Q: What does r²SCAN ΔSCF on r²SCAN+rVV10 geometries give for a surface As atom (bonded to 3 Ga, and to Ga of the adsorbate; 0.2 Å below the adsorbate-free surface's top heavy atom) beside intact adsorbed GaEt3 on bare GaAs (110) substrate (adsorbate coverage of 0.74 per nm²) (remark: its lab check passed, but had no case like this; at best metastable, as a reacted form is lower)?
A: The As 3d5/2 binding energy shift relative to the substrate peak is 0.02 eV, the initial-state contribution to the As 3d5/2 core-level shift relative to the substrate peak is -0.12 eV and the final-state term of ΔEB(As 3d5/2) relative to the substrate peak is 0.14 eV.

Task: estimate the PBEsol + Kubo-Greenwood result for S randomly substituted for Rh in metallic rhodium (space group Fm3̄m) (defect-to-lattice-site ratio 2.9:100, frozen ions, orientationally averaged) (remark: not fully relaxed).
Answer: residual (zero-temperature) resistivity 12.4 μΩ·cm and ratio of residual resistivity ρ0 to defect content 4.3 μΩ cm per % of sites

Task: estimate the DFT-HSE06 result for the C_O–Ga_Al complex in alpha-aluminium oxide (space group R3̄c) (charge 0, spin 1, about C1 symmetry, nucleus: O with 4 Al at 1.85 to 2.05 Å, 2.59 Å from the atom with the most spin).
Answer: ¹⁷O principal hyperfine coupling constant (smallest in magnitude) -8.20 MHz, oxygen-17 hyperfine interaction tensor eigenvalue with the middle absolute value -8.58 MHz, largest-magnitude principal value of the ¹⁷O hyperfine tensor -21.9 MHz and core contribution to the ¹⁷O Fermi contact term 3.37 MHz

Task: estimate the r²SCAN ΔSCF on HSE06 geometries result for an O atom (bonded to 2 Ga at 1.81 to 1.82 Å with an angle of 151°; 1.9 Å from the defect's centre; 3.9 Å into the amorphous InGaZnO4 from the interface) at a Ga vacancy with added 2 H (charge -1; 2.4 Å into the amorphous InGaZnO4 from the interface) in a stack of bilayer of a-SiO₂ on top of a-InGaZnO₄ (remark: atoms' shifts narrowly missed their lab check; one small model of the interface; includes a wider rearrangement of the stack; atoms move off their sites).
Answer: core-level shift (CLS) of O 1s from its mean binding energy inside the pristine (defect-free) amorphous InGaZnO₄ -0.18 eV

Task: estimate the PBEsol ΔSCF on r²SCAN+rVV10 geometries result for a C atom (in C12H31GaN3; bonded to 3 H and C; C-C 1.53 Å; one of 5 alike) of reacted Ga(NEt2)3 (turned into C12H31GaN3 (with H from the slab, on O)) on α-cristobalite SiO₂(101) surface with 4.9 single silanol groups per nm² (adsorbate coverage of 0.61 per nm²) (remark: its lab check passed, but had no case like this; other products may be lower).
Answer: binding energy Eb of the carbon 1s level with respect to the vacuum level of the surface without adsorbates (calibrated to one measured line) 290.34 eV

Task: estimate the BEEF-vdW on rev-vdW-DF2 geometries result for an ordered monolayer of the phosphonic acid C8H19O3P (R-PO(OH)2 → RPO3H* + ½ H2, R = octyl) on uncoated TiC(100) substrate (3.57 molecules per square nanometre, with 1 in the computational cell) (remark: not checked against measurements).
Answer: grafting energy per molecule from the vapour onto the ungrafted surface (favourable when negative) -1.86 eV and bare-substrate work function 4.66 eV

Task: estimate the HSE06-D3(BJ)//r²SCAN+rVV10 result for the etch reaction ScF3(s) + CF3COOH(g) → ScF2(CF3COO)(g) + HF(g) of periodic bulk crystal of ScF₃ (space group Pm-3m) (remark: only r2SCAN+rVV10 has a lab check's verdict).
Answer: overall reaction energy per removed atom 3.34 eV

Q: What does PBEsol on rescaled r²SCAN geometries give for the bound F–vacancy pair, with the vacancy on the N site, in vanadium mononitride (space group P6̄m2) (remark: not checked against measurements)?
A: The common logarithm of the vacancy content per matrix atom that puts half of the F in F–vacancy complexes at 100 °C is -76.1, the common logarithm of the vacancy content per matrix atom that puts half of the F in F–vacancy complexes at 400 °C is -42.5 and the common logarithm of the vacancy content per matrix atom that puts half of the F in F–vacancy complexes at 800 °C is -27.0.

Q: What does PBE0-D3(BJ) on r²SCAN+rVV10 geometries give for the reaction Ge-S + H2S → Ge-SH + H-S of one molecule with one Ge-S bond in amorphous GeS2 (at one 2.15 Å bond picked for a low transition state, with the attacked Ge bonded to 3 S, and the leaving S to 2 Ge at an angle of 105° to the bond) (remark: barely checked against measurements; a learned potential made the glass; probably about 0.2 eV too low, to judge by coupled cluster on molecules; the attacked bond doesn't fully break)?
A: The transition-state energy relative to the gas-phase molecule and pristine glass is -0.35 eV and the barrier to reaction from the molecule's energetically most favourable state beside the bond is 0.87 eV.

Task: estimate the rev-vdW-DF2 result for CF₂C(O)CHC(CF₃)O(ads) → CF₂C(O)CC(CF₃)O(ads) + H(ads) on Al/Cu-terminated η2-CuAl(001) in the b < c < a axis setting (remark: not checked against measurements).
Answer: energy of reaction with all species adsorbed separately 0.64 eV

Q: What does scalar-relativistic CCSD(T) give for an isolated pair of neutral Lu and Re atoms (lowest electronic state found, relative to the separate atoms) (remark: not checked against measurements; lacks spin-orbit coupling, which matters here)?
A: The interaction energy at a separation of 1.1 Å is 155.3 eV, the interaction energy at a separation of 1.2 Å is 94.24 eV, the interaction energy at a separation of 1.3 Å is 57.15 eV, the interaction energy at a separation of 1.4 Å is 34.30 eV, the interaction energy at a separation of 1.5 Å is 20.26 eV and the interaction energy at a separation of 1.6 Å is 11.80 eV.

Task: estimate the LAK on r²SCAN geometries result for a Zn atom (bonded to 5 O and 1 H; to 5 O without the defect; 2.13 Å from the defect) at interstitial H (charge -1; as H on metal; nearest metals Zn at 1.7 Å, Zn at 1.7 Å, Zn at 2.1 Å, In at 3.4 Å and Zn at 3.5 Å) in indium zinc oxide (amorphous, 1 In per 1 Zn) (remark: such values missed their lab check; a learned potential made the glass; usually not the lowest form at this charge; includes a lasting rearrangement of the glass).
Answer: ⁶⁷Zn NMR quadrupolar coupling parameter C_Q 28.2 MHz

Task: estimate the HSE06 on r²SCAN geometries result for an O atom (bonded to 2 Ga and 1 Zn; 3.13 Å from the defect) at an O vacancy (charge 0; the missing O was bonded to 3 Ga; nearest metals Ga at 1.5 Å, Ga at 1.5 Å, Ga at 2.4 Å, Ga at 2.9 Å and Ga at 3.3 Å) in gallium zinc oxide (amorphous, 5 Ga per 1 Zn) (remark: such values missed their lab check; a learned potential made the glass).
Answer: ¹⁷O NMR quadrupolar coupling parameter C_Q 6.51 MHz

Task: estimate the rev-vdW-DF2 result for the elementary step SiHCl₂* → SiCl₂* + H* on the Si-terminated (210) surface of HfSi (cell with b < c < a) (remark: this method missed its lab check).
Answer: reaction barrier measured from the adsorbed reactant 0.62 eV

Q: What does r²SCAN on HSE06 geometries give for Mg on Ga's site next to a vacancy of P in zinc-blende GaP (space group F-43m) (charge -3, spin 1/2, about Cs symmetry, nucleus: P with 3 Ga at 2.33 to 2.34 Å and 1 Mg at 2.59 Å, 4.28 Å from the atom with the most spin, mean of 2 alike)?
A: The net unpaired spin inside the atomic Voronoi polyhedron is 0.009 electrons.

Task: estimate the DFT-r2SCAN result for Ce_In in IGZO (space group R3m) (ordered cell, defect charge +1).
Answer: cerium–oxygen distance for the 6 closest oxygen neighbors 2.27 Å and longitudinal force constant ΦL(Ce–O) for the 6 O atoms nearest to Ce 5.0 eV/Å²